Computed values

Formula	Space group	Method	Result
Gd2(SO4)3	R-3c	DFT (r2SCAN)	N_v at 300 K 1.1e+21 per cm³; energy separation to the next valence band of the same spin 0.00 eV; energy distance to the opposite-spin VBM 0.02 eV
CrP2O7	P21	r2SCAN+U	N_v at 300 K 6.1e+20 per cm³; energy separation to the next valence band of the same spin 0.00 eV; energy distance to the opposite-spin VBM 0.41 eV
Na2TlVBr6	P1	r2SCAN+U+rVV10	N_v at 300 K 2.9e+20 per cm³; energy separation to the next valence band of the same spin 0.15 eV; energy distance to the opposite-spin VBM 0.13 eV
Tl2SrNpF8	Pmmm	DFT (r2SCAN)	N_v at 300 K 2.3e+20 per cm³; energy separation to the next valence band of the same spin 0.12 eV; energy distance to the opposite-spin VBM 0.97 eV
Sr6UO8	Fm-3m	r2SCAN+U	N_v at 300 K 2.6e+20 per cm³; energy separation to the next valence band of the same spin 0.39 eV
Na3YPu2S6	C2/m	DFT (r2SCAN)	N_v at 300 K 4.7e+19 per cm³; energy separation to the next valence band of the same spin 0.01 eV; energy distance to the opposite-spin VBM 1.74 eV
SrV3O9	C2221	DFT (r2SCAN)	N_v at 300 K 2.5e+20 per cm³; energy separation to the next valence band of the same spin 0.00 eV; energy distance to the opposite-spin VBM 0.08 eV
Cs2RbPu3F12	R-3m	DFT (r2SCAN)	N_v at 300 K 2e+21 per cm³; energy separation to the next valence band of the same spin 0.00 eV
BaMoCl6	R-3	r2SCAN+U+rVV10	N_v at 300 K 2.1e+20 per cm³; energy separation to the next valence band of the same spin 0.11 eV; energy distance to the opposite-spin VBM 0.70 eV
Cs2MnVBr6	Fm-3m	r2SCAN+U+rVV10	N_v at 300 K 6.8e+20 per cm³; energy separation to the next valence band of the same spin 0.00 eV; energy distance to the opposite-spin VBM 1.09 eV
Ca2Cu2US5	C2/m	DFT (r2SCAN)	N_v at 300 K 2.8e+20 per cm³; energy separation to the next valence band of the same spin 0.07 eV; energy distance to the opposite-spin VBM 0.42 eV
Ni5(SeO3)4Cl2	P-1	r2SCAN+U	N_v at 300 K 6.2e+20 per cm³; energy separation to the next valence band of the same spin 0.09 eV; energy distance to the opposite-spin VBM 0.03 eV